| Compound | Symmetry | Theory | Result |
|---|---|---|---|
| SrGe2P2 | P42mc | r2SCAN+rVV10 | volume 23.3 Å³/atom |
| Al1 Gd3 O6 | Cmc2_1 | PBEsol ΔSCF | Stokes shift of Ce³⁺ 0.51 eV |